{"formula": "Be2Te3Zn", "sg": "P3m1, #156", "case": "temperature: 300", "xc": "r²SCAN+rVV10", "lattice thermal conductivity in its best direction at 300 K by the Boltzmann equation in r2SCAN [W/(m K)]": 26.30, "mean lattice thermal conductivity with one isotope of each element at 300 K by the Boltzmann equation in r2SCAN [W/(m K)]": 26.53, "share of the heat-carrying phonons' scattering that is by four-phonon collisions at 300 K by the Boltzmann equation in r2SCAN [%]": 10.0, "free path beyond which half of the heat is carried at 300 K by the Boltzmann equation in r2SCAN [nm]": 109.5, "lattice thermal conductivity along a at 300 K by the Boltzmann equation in r2SCAN [W/(m K)]": 26.30, "lattice thermal conductivity along b at 300 K by the Boltzmann equation in r2SCAN [W/(m K)]": 26.30}
{"formula": "GeO8Ti3", "sg": "C222, #21", "xc": "r2SCAN meta-GGA", "lattice thermal conductivity in its best direction at 300 K by the Boltzmann equation in r2SCAN [W/(m K)]": 12.90, "rise in the lattice thermal conductivity in r2SCAN at 300 K with one isotope of each element [%]": 0.6}
{"formula": "AlMg2NbO6", "sg": "R3, #146", "case": "temperature: 300", "xc": "r2SCAN meta-GGA", "lattice thermal conductivity in its best direction at 300 K by the Boltzmann equation in r2SCAN [W/(m K)]": 8.80, "mean lattice thermal conductivity with one isotope of each element at 300 K by the Boltzmann equation in r2SCAN [W/(m K)]": 8.39, "share of the heat-carrying phonons' scattering that is by four-phonon collisions at 300 K by the Boltzmann equation in r2SCAN [%]": 4.0, "free path beyond which half of the heat is carried at 300 K by the Boltzmann equation in r2SCAN [nm]": 54.6, "lattice thermal conductivity along a at 300 K by the Boltzmann equation in r2SCAN [W/(m K)]": 8.80, "lattice thermal conductivity along b at 300 K by the Boltzmann equation in r2SCAN [W/(m K)]": 8.80}
{"formula": "AgBa4Ca2Hf8NdO24", "sg": "Pm, #6", "xc": "r2SCAN meta-GGA", "lattice thermal conductivity in its best direction at 300 K by the Boltzmann equation in r2SCAN [W/(m K)]": 1.81}
{"formula": "N2Si2Sn", "sg": "Cmc2_1, #36", "case": "temperature: 300", "xc": "r2SCAN meta-GGA", "lattice thermal conductivity in its best direction at 300 K by the Boltzmann equation in r2SCAN [W/(m K)]": 62.73, "mean lattice thermal conductivity with one isotope of each element at 300 K by the Boltzmann equation in r2SCAN [W/(m K)]": 52.15, "share of the heat-carrying phonons' scattering that is by four-phonon collisions at 300 K by the Boltzmann equation in r2SCAN [%]": 4.4, "free path beyond which half of the heat is carried at 300 K by the Boltzmann equation in r2SCAN [nm]": 262.3, "lattice thermal conductivity along a at 300 K by the Boltzmann equation in r2SCAN [W/(m K)]": 37.84, "lattice thermal conductivity along b at 300 K by the Boltzmann equation in r2SCAN [W/(m K)]": 44.60}
{"formula": "Cs2S4SnZn", "sg": "C2/c, #15", "case": "temperature: 300", "xc": "r²SCAN+rVV10", "lattice thermal conductivity in its best direction at 300 K by the Boltzmann equation in r2SCAN [W/(m K)]": 0.95, "mean lattice thermal conductivity with one isotope of each element at 300 K by the Boltzmann equation in r2SCAN [W/(m K)]": 0.78, "share of the heat-carrying phonons' scattering that is by four-phonon collisions at 300 K by the Boltzmann equation in r2SCAN [%]": 11.0, "free path beyond which half of the heat is carried at 300 K by the Boltzmann equation in r2SCAN [nm]": 28.9, "lattice thermal conductivity along a at 300 K by the Boltzmann equation in r2SCAN [W/(m K)]": 0.95, "lattice thermal conductivity along b at 300 K by the Boltzmann equation in r2SCAN [W/(m K)]": 0.92}
{"formula": "CsDySb2Te5", "sg": "Pnma, #62", "xc": "r²SCAN+rVV10", "lattice thermal conductivity in its best direction at 300 K by the Boltzmann equation in r2SCAN [W/(m K)]": 1.04}
{"formula": "CeN2OTh", "sg": "P3m1, #156", "case": "temperature: 300", "xc": "r2SCAN meta-GGA", "lattice thermal conductivity in its best direction at 300 K by the Boltzmann equation in r2SCAN [W/(m K)]": 5.19, "mean lattice thermal conductivity with one isotope of each element at 300 K by the Boltzmann equation in r2SCAN [W/(m K)]": 4.87, "share of the heat-carrying phonons' scattering that is by four-phonon collisions at 300 K by the Boltzmann equation in r2SCAN [%]": 10.0, "free path beyond which half of the heat is carried at 300 K by the Boltzmann equation in r2SCAN [nm]": 22.6, "lattice thermal conductivity along a at 300 K by the Boltzmann equation in r2SCAN [W/(m K)]": 5.19, "lattice thermal conductivity along b at 300 K by the Boltzmann equation in r2SCAN [W/(m K)]": 5.19}
{"formula": "YbBe2P2", "sg": "P-3m1", "case": "temperature: 300, grain: 50", "xc": "r²SCAN+rVV10", "remark": "without scattering by electrons", "lattice thermal conductivity in its best direction at 300 K by the Boltzmann equation in r2SCAN [W/(m K)]": 23.99, "mean lattice thermal conductivity with one isotope of each element at 300 K by the Boltzmann equation in r2SCAN [W/(m K)]": 21.15, "lattice thermal conductivity along a at 300 K by the Boltzmann equation in r2SCAN [W/(m K)]": 23.99, "lattice thermal conductivity along b at 300 K by the Boltzmann equation in r2SCAN [W/(m K)]": 23.99, "lattice thermal conductivity along c at 300 K by the Boltzmann equation in r2SCAN [W/(m K)]": 14.84}
{"formula": "GaIrSi", "sg": "Aea2, #41", "case": "temperature: 300", "xc": "r2SCAN meta-GGA", "lattice thermal conductivity in its best direction at 300 K by the Boltzmann equation in r2SCAN [W/(m K)]": 8.02, "mean lattice thermal conductivity with one isotope of each element at 300 K by the Boltzmann equation in r2SCAN [W/(m K)]": 7.96, "share of the heat-carrying phonons' scattering that is by four-phonon collisions at 300 K by the Boltzmann equation in r2SCAN [%]": 2.0, "free path beyond which half of the heat is carried at 300 K by the Boltzmann equation in r2SCAN [nm]": 77.6, "lattice thermal conductivity along a at 300 K by the Boltzmann equation in r2SCAN [W/(m K)]": 7.95, "lattice thermal conductivity along b at 300 K by the Boltzmann equation in r2SCAN [W/(m K)]": 8.02}
{"formula": "AgAl2Si2As5", "sg": "P21", "case": "temperature: 300, grain: 50", "xc": "r2SCAN meta-GGA", "lattice thermal conductivity in its best direction at 300 K by the Boltzmann equation in r2SCAN [W/(m K)]": 10.14, "mean lattice thermal conductivity with one isotope of each element at 300 K by the Boltzmann equation in r2SCAN [W/(m K)]": 8.49, "share of the heat-carrying phonons' scattering that is by four-phonon collisions at 300 K by the Boltzmann equation in r2SCAN [%]": 10.3, "free path beyond which half of the heat is carried at 300 K by the Boltzmann equation in r2SCAN [nm]": 300.1, "lattice thermal conductivity along a at 300 K by the Boltzmann equation in r2SCAN [W/(m K)]": 7.46, "lattice thermal conductivity along b at 300 K by the Boltzmann equation in r2SCAN [W/(m K)]": 10.14}
{"formula": "cubic double perovskite AlO6Sr2Ta", "case": "temperature: 300", "xc": "r2SCAN meta-GGA", "lattice thermal conductivity in its best direction at 300 K by the Boltzmann equation in r2SCAN [W/(m K)]": 9.07, "mean lattice thermal conductivity with one isotope of each element at 300 K by the Boltzmann equation in r2SCAN [W/(m K)]": 9.09, "share of the heat-carrying phonons' scattering that is by four-phonon collisions at 300 K by the Boltzmann equation in r2SCAN [%]": 16.0, "free path beyond which half of the heat is carried at 300 K by the Boltzmann equation in r2SCAN [nm]": 6.9, "lattice thermal conductivity along a at 300 K by the Boltzmann equation in r2SCAN [W/(m K)]": 9.07, "lattice thermal conductivity along b at 300 K by the Boltzmann equation in r2SCAN [W/(m K)]": 9.07}